We ran r2SCAN on an O atom (bonded to 2 In and 2 Ga at 1.94 to 2.25 Å) in amorphous indium-gallium oxide (1:1 In:Ga) (quenched structure 2, no defects) (remark: such values missed their lab check; a learned potential made the glass) and found that its ¹⁷O C_Q is 2.36 MHz and its quadrupolar asymmetry is 0.83.
When an O atom (bonded to 2 In and 1 Zn; 3.10 Å from the defect) at interstitial H (charge -1; as a hydroxyl; nearest metals Zn at 2.3 Å, In at 2.5 Å, Zn at 2.5 Å, In at 2.6 Å and Ga at 2.7 Å) in amorphous In-Ga-Zn oxide (In:Ga:Zn = 2:1:2) is calculated with LAK on r2SCAN geometries (remark: such values missed their lab check; a learned potential made the glass; it may ionize in a larger cell; metals trap two of the electrons, and in HSE06 such forms are almost never as stable as charge +1; includes a lasting rearrangement of the glass), the ¹⁷O C_Q is 3.84 MHz.
We ran HSE06 on r2SCAN geometries on an O atom (bonded to 1 In, 1 Ga and 2 Zn; 2.97 Å from the defect) at an O vacancy holding two H (charge +2; as one H on metal and a hydroxyl; the missing O was bonded to 2 In and 2 Zn; nearest metals Zn at 1.9 Å, In at 2.2 Å, In at 2.2 Å, Zn at 2.6 Å and Zn at 3.5 Å) in amorphous In-Ga-Zn-O (In:Ga:Zn = 2:1:1) (remark: such values missed their lab check; a learned potential made the glass) and found that its ¹⁷O C_Q is 0.74 MHz.
We ran r2SCAN on an O atom (bonded to 1 In, 1 Ga and 2 Zn; 3.28 Å from the defect) at an O vacancy holding one H (charge -1; as H on metal; the missing O was bonded to 2 In and 1 Zn; nearest metals Zn at 1.7 Å, In at 1.7 Å, In at 2.3 Å, Zn at 3.2 Å and In at 3.3 Å) in underdense amorphous InGaZnO₄ of density 5.53 g/cm³ (remark: such values missed their lab check; a learned potential made the glass; metals trap two of the electrons, and in HSE06 such forms are almost never as stable as charge +1) and found that its ¹⁷O C_Q is 2.33 MHz and its quadrupolar asymmetry is 0.78.